Calculated properties

SiMe3Cl adsorbed on Ge(111), with one H on each top Ge atom, coverage 0.80 per nm², intact | r2SCAN+rVV10 (remark: not checked against measurements) | adsorption energy (negative if bound) -0.28 eV
Ru(C2H5)Cp(CO)2 adsorbed on Ru(10-15) precovered with 11.8 H per nm², supercell area of 1.69 nm² | r2SCAN+rVV10//rev-vdW-DF2 (remark: the same calculation in rev-vdW-DF2 missed its lab check on clean surfaces) | adsorption energy (negative if bound) -2.59 eV
SiCl₂ adsorbed on Si-terminated Mo₃Si(110) precovered with 4.4 Cl per nm², supercell area of 1.35 nm² | rev-vdW-DF2 (remark: this method missed its lab check on clean surfaces) | adsorption energy (negative if bound) -2.54 eV | change in adsorption energy from the clean surface (positive if weaker) -0.16 eV
CoCl₂ on Co/Si-terminated CoSi(100) with 6.8 preadsorbed CH₃ per nm², supercell area of 1.17 nm² | RPBE//rev-vdW-DF2 (remark: the same calculation in rev-vdW-DF2 missed its lab check on clean surfaces; the layer rearranges into a higher form than its reference, and a lower one may exist) | adsorption energy (negative if bound) -0.87 eV | change in adsorption energy from the clean surface (positive if weaker) 1.73 eV
RuO₄ adsorbed on Ru/Si-terminated CsCl-type RuSi(110) precovered with 12.3 H per nm², supercell area of 0.97 nm² | r2SCAN+rVV10//rev-vdW-DF2 (remark: the same calculation in rev-vdW-DF2 missed its lab check on clean surfaces; the surface itself rearranges; the layer rearranges into a higher form than its reference, and a lower one may exist; an adsorbed state may be short-lived) | adsorption energy (negative if bound) -5.49 eV | change in adsorption energy from the clean surface (positive if weaker) -0.05 eV
Zn(C₂H₅)₂ adsorbed on Mo(110) with a precoverage of 3.6 C₂H₅ nm⁻², supercell area of 1.12 nm² | RPBE//rev-vdW-DF2 (remark: the same calculation in rev-vdW-DF2 missed its lab check on clean surfaces; the layer rearranges into a higher form than its reference, and a lower one may exist; an adsorbed state may be short-lived) | adsorption energy (negative if bound) 0.28 eV
SiH2(NHtBu)2 adsorbed on bare wurtzite ZnO(10-10), molecular adsorption, coverage 0.54 nm⁻² | HSE06-D3//r2SCAN+rVV10 (remark: not checked against measurements; at best metastable, as a reacted form is lower in r2SCAN+rVV10) | adsorption energy (negative if bound) -3.12 eV
HfCp(NMe2)3 adsorbed on α-cristobalite SiO2(101) with 4.9 F per nm², molecular adsorption, coverage 0.61 nm⁻² | RPBE-D3//r2SCAN+rVV10 (remark: not checked against measurements) | adsorption energy (negative if bound) -0.57 eV
N2H4 adsorbed on bare InP(110), coverage 0.68 per nm², intact | rev-vdW-DF2//r2SCAN+rVV10 (remark: the same calculation in r2SCAN+rVV10 missed its lab check) | adsorption energy (negative if bound) -1.20 eV
HN(CH₃)₂(ads) on RuAl(110) with Al/Ru termination | r2SCAN+rVV10//rev-vdW-DF2 (remark: the same calculation in rev-vdW-DF2 missed its lab check; the slab's lower magnetic state isn't used) | adsorption energy (negative if bound) -1.41 eV | formation energy (against CH4(g), NH3(g) and H2(g)) 0.70 eV
Si₂H₆ adsorbed on Si-terminated CoSi₂(111) carrying 2.7 preadsorbed C5H5 per nm², supercell area of 1.49 nm² | RPBE//rev-vdW-DF2 (remark: the same calculation in rev-vdW-DF2 missed its lab check on clean surfaces; the search may have missed a lower arrangement of the layer) | adsorption energy (negative if bound) 0.25 eV
CH₄ adsorbate on NH₂/NH-terminated β-Si₃N₄(101̄0) (4.5 NH₂ nm⁻², 4.5 NH nm⁻²), molecular adsorption, coverage 0.76 nm⁻² | rev-vdW-DF2//r2SCAN+rVV10 (remark: not checked against measurements) | adsorption energy (negative if bound) -0.19 eV
HCl on Al/Rh-terminated RhAl(110) with 7.9 preadsorbed P atoms/nm², supercell area of 1.01 nm² | rev-vdW-DF2 (remark: this method missed its lab check on clean surfaces; the layer has a lower arrangement that the search missed; the search may have missed a lower arrangement of the layer) | adsorption energy (negative if bound) -0.39 eV
Ni(EtCp)2 adsorbed on Al-terminated Ni2Al3(10-11) | RPBE//rev-vdW-DF2 (remark: the same calculation in rev-vdW-DF2 missed its lab check) | adsorption energy (negative if bound) -0.69 eV | formation energy (against Ni(s), CH4(g) and H2(g)) 16.32 eV
EtNH2 adsorbed on bare monoclinic ZrO2(-111), molecular adsorption, coverage 0.75 nm⁻² | ωB97M-V//r2SCAN+rVV10 | adsorption energy (negative if bound) -1.61 eV
Ir(CH₂CHCH₂)₃ adsorbed on Ir(111) with a precoverage of 5.6 NH nm⁻², supercell area of 1.61 nm² | RPBE//rev-vdW-DF2 (remark: the same calculation in rev-vdW-DF2 missed its lab check on clean surfaces; the layer has a lower arrangement that the search missed; the search may have missed a lower arrangement of the layer) | adsorption energy (negative if bound) 0.35 eV
Cl₂ adsorbed on Cl-terminated Si(111), with one Cl on each top Si atom, molecular adsorption, coverage 0.87 nm⁻² | HSE06-D3//r2SCAN+rVV10 (remark: not checked against measurements) | adsorption energy (negative if bound) -0.19 eV
SiCl₄ on nickel-terminated δ-Ni₂Si(100) (axes b < a < c) with a pre-existing CH₂CHCH₂ coverage of 2.9 per nm², supercell area of 1.05 nm² | rev-vdW-DF2 (remark: this method missed its lab check on clean surfaces) | adsorption energy (negative if bound) -0.48 eV
HBr on Si-terminated tetragonal WSi₂(112) with 6.4 preadsorbed Br atoms per nm², supercell area of 1.24 nm² | rev-vdW-DF2 (remark: this method missed its lab check on clean surfaces; the surface itself rearranges; the layer has a lower arrangement that the search missed) | adsorption energy (negative if bound) -0.23 eV | change in adsorption energy from the clean surface (positive if weaker) 0.07 eV
SiCl4 adsorbed on Si-terminated NbSi2(10-12) precovered with 13.7 Si per nm², 1.53 nm² cell | RPBE//rev-vdW-DF2 (remark: the same calculation in rev-vdW-DF2 missed its lab check on clean surfaces; the layer has a lower arrangement that the search missed) | adsorption energy (negative if bound) 0.26 eV | change in adsorption energy from the clean surface (positive if weaker) 0.04 eV
GaMe3 adsorbed on Pt(111), with a quarter layer of O in fcc hollows (2×2), molecular adsorption, coverage 0.94 nm⁻² | vdW-DF2 (remark: not checked against measurements; at best metastable, as a reacted form is lower in r2SCAN+rVV10) | adsorption energy (negative if bound) -0.74 eV
Hf(NMe2)4 adsorbed on GaN(10-10), with one OH on each top Ga and one H on each top N, molecular adsorption, coverage 1.01 nm⁻² | rev-vdW-DF2//r2SCAN+rVV10 (remark: not checked against measurements; at best metastable, as a reacted form is lower in r2SCAN+rVV10) | adsorption energy (negative if bound) -1.18 eV
SiF4 adsorbed on bare bixbyite Y2O3(111), coverage 0.52 per nm², intact | rev-vdW-DF2//r2SCAN+rVV10 (remark: not checked against measurements; at best metastable, as a reacted form is lower in r2SCAN+rVV10) | adsorption energy (negative if bound) -2.06 eV
Rh(acac)3 adsorbed on Rh(211) precovered with 1.1 acac per nm², 1.78 nm² cell, acac: acetylacetonate | rev-vdW-DF2 (remark: this method missed its lab check on clean surfaces) | adsorption energy (negative if bound) -2.68 eV | change in adsorption energy from the clean surface (positive if weaker) 0.14 eV
Mo(CO)6 adsorbed on bare monoclinic HfO2(001), coverage 0.95 per nm², intact | ωB97M-V//r2SCAN+rVV10 (remark: not checked against measurements; the surface is metastable, as it has a lower form; a bond of the surface opens) | adsorption energy (negative if bound) -2.15 eV
Al(dmap)Cl2 adsorbed on Al/Cu-terminated θ-CuAl2(101), dmap: 1-dimethylamino-2-propoxide | r2SCAN+rVV10//rev-vdW-DF2 (remark: the same calculation in rev-vdW-DF2 missed its lab check) | adsorption energy (negative if bound) -1.95 eV | formation energy (against Al(s), CH4(g), H2O(g), NH3(g), HCl(g) and H2(g)) -1.11 eV
SiH₃N(CH₃)₂ adsorbed on the NiSi (010) facet terminated by nickel and silicon (b axis shortest, c axis longest) | r2SCAN+rVV10//rev-vdW-DF2 (remark: the same calculation in rev-vdW-DF2 missed its lab check; some starts fell apart, so it may be short-lived) | adsorption energy (negative if bound) -2.05 eV | formation energy (against CH4(g), NH3(g), SiH4(g) and H2(g)) -0.19 eV
O3 adsorbed on fluorinated hexagonal La2O3(0001), with 15.0 F per nm², coverage 0.83 per nm², intact | r2SCAN+rVV10 (remark: not checked against measurements; one of several forms of this termination; the surface is metastable, as it has a lower form; a bond of the surface opens) | adsorption energy (negative if bound) -0.72 eV
SiMe3Cl adsorbed on Cu(100), with half a layer of Cl in fourfold hollows (c(2×2)), molecular adsorption, coverage 0.99 nm⁻² | rev-vdW-DF2 (remark: not checked against measurements) | adsorption energy (negative if bound) -0.33 eV
MoO2Cl2 adsorbed on bare Ni(100), coverage 1.04 per nm², intact | rev-vdW-DF2 (remark: the same calculation in r2SCAN+rVV10 missed its lab check; at best metastable, as a reacted form is lower in r2SCAN+rVV10) | adsorption energy (negative if bound) -2.27 eV
O₂ on fluorinated α-Al₂O₃(11̄02) with 8.2 nm⁻² terminal F and 8.2 nm⁻² bridging F, molecular adsorption, coverage 0.82 nm⁻² | HSE06-D3//r2SCAN+rVV10 (remark: not checked against measurements; the surface is metastable, as it has a lower form) | adsorption energy (negative if bound) -0.09 eV
H2 adsorbed on Si-terminated C54-TiSi2(111) precovered with 10.3 Cl per nm², 1.36 nm² cell | optB88-vdW//rev-vdW-DF2 (remark: the same calculation in rev-vdW-DF2 missed its lab check on clean surfaces; the surface itself rearranges; the layer rearranges into a lower form than its reference; an adsorbed state may be short-lived; the layer has a lower arrangement that the search missed; may include a further rebuilding of the surface) | adsorption energy (negative if bound) -0.11 eV | change in adsorption energy from the clean surface (positive if weaker) -0.05 eV